Computed values

We ran HSE06 + Boltzmann transport with a constant mean free path on Ta$_3$AlC$_2$ MAX phase (after r2SCAN structural relaxation) (remark: the same calculation in r2SCAN missed its lab check; this method found a gap on its coarse mesh, which may be false) and found that its effective carrier density derived from the magnitude of the averaged Hall coefficient at 295 K is 0.390 ×10²² cm⁻³ and its Hall mobility per nanometre of carrier mean free path (T = 295 K) is 1.83 cm²/(V s).